{"formula": "rhombohedral LuAl₃B₄O₁₂", "sg": "R32", "xc": "r2SCAN", "B–O nearest-neighbor distance [Å]": 1.37, "Al–O nearest-neighbor distance [Å]": 1.87, "Lu–O nearest-neighbor distance [Å]": 2.29}
{"formula": "C3H7MnNO6", "sg": "Pna21", "xc": "r2SCAN+U+rVV10", "N–H nearest-neighbor distance [Å]": 1.02, "H–C nearest-neighbor distance [Å]": 1.10, "C–O nearest-neighbor distance [Å]": 1.25, "Mn–O nearest-neighbor distance [Å]": 2.17}
{"formula": "rhombohedral Al₉Ba₅", "sg": "R3̄m", "xc": "r2SCAN", "first-neighbor distance r(Al–Al) [Å]": 2.70, "Ba–Al nearest-neighbor distance [Å]": 3.47}
{"formula": "orthorhombic MoCs₃F₈", "sg": "Cmc2₁", "xc": "r2SCAN+U", "Mo–F nearest-neighbor distance [Å]": 1.94, "Cs–F nearest-neighbor distance [Å]": 2.97}
{"formula": "tetragonal Al₃ZnAu₄Sr₂", "sg": "P4̄m2", "xc": "r2SCAN", "Au–Al nearest-neighbor distance [Å]": 2.56, "Au–Zn nearest-neighbor distance [Å]": 2.63, "Sr–Zn nearest-neighbor distance [Å]": 3.43}
{"formula": "tetragonal Ni₂Hf₂Sb", "sg": "P4/mbm", "xc": "r2SCAN", "first-neighbor distance r(Ni–Ni) [Å]": 2.41, "Ni–Sb nearest-neighbor distance [Å]": 2.66, "Hf–Ni nearest-neighbor distance [Å]": 2.71}
{"formula": "Fe4Au", "sg": "I4/m", "xc": "r2SCAN", "first-neighbor distance r(Fe–Fe) [Å]": 2.50, "Fe–Au nearest-neighbor distance [Å]": 2.66}
{"formula": "rhombohedral ZnAg₂Ca₄", "sg": "R3̄m", "xc": "r2SCAN", "Ca–Ag nearest-neighbor distance [Å]": 3.09, "Ca–Zn nearest-neighbor distance [Å]": 3.13}